Simulation summary

Compound; Symmetry; Case; Theory; Remark; Result
Bi2S2Se; R-3m; -; rev-vdW-DF2; -; lowest optical phonon at the zone centre (negative if imaginary) 44.32 cm⁻¹
HfV2N; P4/nmm; -; HSE06; -; lowest optical phonon at the zone centre (negative if imaginary) -126.9 cm⁻¹
KGaC2O6; R-3; -; MACE-MPA-0+D3(BJ) (machine-learned potential); -; lowest optical phonon at the zone centre (negative if imaginary) 109.7 cm⁻¹
BaCuZn2; Cmcm; -; PET-OMat-S (machine-learned potential); -; lowest optical phonon at the zone centre (negative if imaginary) 40.73 cm⁻¹
MgFeIr2; Fm-3m; -; SOGGA; -; lowest optical phonon at the zone centre (negative if imaginary) 149.4 cm⁻¹
Ti2Rh2CoCuAl2; P-4m2; -; r²SCAN; -; lowest optical phonon at the zone centre (negative if imaginary) 120.3 cm⁻¹
Sc4ZrAu; P4/mmm; -; PET-OMat-S (machine-learned potential); -; lowest optical phonon at the zone centre (negative if imaginary) 55.92 cm⁻¹
Zr7W6O30; P3; -; MACE-MPA-0 (machine-learned potential); -; lowest optical phonon at the zone centre (negative if imaginary) -32.72 cm⁻¹
CoPtPd2; Pmm2; -; r²SCAN; -; lowest optical phonon at the zone centre (negative if imaginary) 86.78 cm⁻¹
Mn4AgC2As; P-6m2; -; PBEsol; -; lowest optical phonon at the zone centre (negative if imaginary) 75.54 cm⁻¹
IrCo2Pt2; P4/n; -; MACE-MPA-0 (machine-learned potential); -; lowest optical phonon at the zone centre (negative if imaginary) 71.58 cm⁻¹
HfNbLiCuSn4; Pmm2; -; PET-OMat-S (machine-learned potential); -; lowest optical phonon at the zone centre (negative if imaginary) 63.64 cm⁻¹
K3NbO4; I-42m; -; PBEsol; -; "lowest optical phonon at the zone centre (negative if imaginary) 85.63 cm⁻¹; mean electronic relative permittivity 2.563; long-wavelength refractive index (mean over directions) 1.601; birefringence (extraordinary less ordinary index) 0.001"
ordered Ca2AsBr0.5I0.5; R-3m; -; PET-MAD-S 1.6 (machine-learned potential); -; lowest optical phonon at the zone centre (negative if imaginary) 45.80 cm⁻¹
LaY2Zn6Al6; Fmmm; -; PET-OMat-S (machine-learned potential); -; lowest optical phonon at the zone centre (negative if imaginary) 65.06 cm⁻¹
Co4RuSi5; P4/m; -; SevenNet-l3i5 (machine-learned potential); doubtful: it relaxed to a cell whose proportions differ from the given one's by over 8%; lowest optical phonon at the zone centre (negative if imaginary) 92.23 cm⁻¹
ordered Mg0.25Hg0.75S0.5Se0.5; R3m; -; PBEsol; -; lowest optical phonon at the zone centre (negative if imaginary) 19.87 cm⁻¹
La2Ni2Ag; Cmmm; -; MACE-MPA-0 (machine-learned potential); -; lowest optical phonon at the zone centre (negative if imaginary) 53.82 cm⁻¹
Mo4Ag; I4/m; -; PET-OMat-S (machine-learned potential); -; lowest optical phonon at the zone centre (negative if imaginary) 127.0 cm⁻¹
SrZnBiH; P3m1; -; PBEsol; -; lowest optical phonon at the zone centre (negative if imaginary) 98.57 cm⁻¹
Y4OTe5; C2/m; -; MACE-MPA-0 (machine-learned potential); -; lowest optical phonon at the zone centre (negative if imaginary) -82.34 cm⁻¹
C18H10Cl2; P-1; at 6 GPa; HSE06+D3(BJ); doubtful: the cell isn't fully relaxed; lowest optical phonon at the zone centre (negative if imaginary) 34.59 cm⁻¹
Ni2N; Pbcn; -; PBEsol; -; lowest optical phonon at the zone centre (negative if imaginary) 68.14 cm⁻¹
YPdP; P-6m2; -; PET-OMat-S (machine-learned potential); -; lowest optical phonon at the zone centre (negative if imaginary) 103.6 cm⁻¹